formula & system & theory & remark & result \\
\hline
amorphous TiO2 with 4.1 OH per 100 Å² of surface & (1,3-cyclohexadiene)(p-cymene)ruthenium adsorbed, 1.46 nm² cell & r2SCAN+rVV10 & one patch of a glass that a learned potential made & shortest distance from the molecule's Ru to the surface's H 2.53 Å; net Bader charge of the adsorbed molecule 0.10 e \\
(0001) surface of β-Si3N4 with 6.0 OH and 6.0 NH groups per square nanometre & bis(ethylcyclopentadienyl)ruthenium adsorbed on a full inhibitor layer of bis(dimethylamino)dimethylsilane (bound by SiMe2(NMe2)2 + H* → SiC4H12N* + C2H7N; 2.0 per nm²), less one molecule per cell,, 1.50 nm² cell & r2SCAN+rVV10 & the slab has a lower form & shortest distance from the molecule's Ru to the surface's H 2.57 Å; height of the precursor's Ru above the undisturbed layer's top heavy atom 0.6 Å; net Bader charge of the adsorbed molecule 0.04 e \\